Simulation summary

With DD-RSH-CAM, we obtain for C7H9NO2S (P1) (at 2 GPa) a theoretical VBM–CBM gap of 6.7 eV.